| Crystal | Case | Functional | Remark | Result |
|---|---|---|---|---|
| hydrogen-free a-SiOC containing 9 at.% carbon (Si42C10O64 cell) | reaction Si-C + H2S → Si-SH + H-C of one molecule with one Si-C bond, at one 1.94 Å bond picked for a low transition state, with the attacked Si bonded to 3 O and 1 C, and the leaving C to 4 Si at angles of 106°, 110° and 114° to the bond, in the product | r2SCAN+rVV10 | the glass is a bond-switching model | distance from the attacked Si to the leaving C 3.31 Å; distance from the attacked Si to the molecule's S 2.10 Å; distance from the molecule's S to the transferred H 2.86 Å; distance from the leaving C to the transferred H 1.09 Å |
| amorphous SiOCN with 11% H (modelled as Si40O40N18C10H14) | reaction Si-C + HBr → Si-Br + H-C of one molecule with one Si-C bond, at one 1.86 Å bond picked as typical, with the attacked Si bonded to 2 O, 1 N and 1 C, and the leaving C to 2 H and 2 Si at angles of 109°, 110° and 112° to the bond, in the product | r2SCAN+rVV10 | the glass is a bond-switching model | distance from the attacked Si to the leaving C 3.21 Å; distance from the attacked Si to the molecule's Br 2.19 Å; distance from the molecule's Br to the transferred H 4.85 Å; distance from the leaving C to the transferred H 1.09 Å |